Calculated properties

Formula, Symmetry, Case, Functional, Remark, γ_surf [J/m^2]
Nb2MoN3, "Cmcm, orthorhombic", "(100) slab, 4.4 Å film", PET-MAD-S 1.6 (machine-learned potential), -, 2.4
PbSb2O6-type calcium metaantimonate, "P-31m, trigonal", "(11-20) slab, 10.6 Å film", DFT (PBE), -, 1.2
Al2CS, "R3m, rhombohedral", "(11-20) slab, 5.2 Å film", DFT (PBEsol), -, 1.4
tetragonal SrHfO3, I4/mcm, "(100) surface, 8.7 Å film", DFT (PBE), -, 1.2
MgZnO2, R-3m, "(11-20) surface, 6.0 Å film", MACE-MPA-0 (machine-learned potential), -, 1.7
boron nitride (BN), "F-43m, cubic", "(110) slab, 7.6 Å film", WC, doubtful: it includes the strain energy of another functional's geometry, 3.4
LaSi2NbO8, "I-4m2, tetragonal", "(100) slab, 3.4 Å film", DFT (PBE), doubtful: it includes the strain energy of another functional's geometry, 0.7
Cu3Zn, "Pmmm, orthorhombic", "(110) slab, 6.3 Å film", DFT (PBE), doubtful: it includes the strain energy of another functional's geometry, 1.5
Co4HfZrSi4, "C2/m, monoclinic", "(010) slab, 7.5 Å film", PET-OMat-S (machine-learned potential), -, 2.4
alpha-lithium gallium oxide, -, "(11-20) slab, 7.3 Å film", DFT (PBEsol), -, 1.7
fcc calcium, -, "(110) slab, 13.5 Å film", WC, doubtful: it includes the strain energy of another functional's geometry, 0.6
NbVO4, "I41md, tetragonal", "(110) slab, 7.0 Å film", DFT (r2SCAN), doubtful: it includes the strain energy of another functional's geometry, 1.3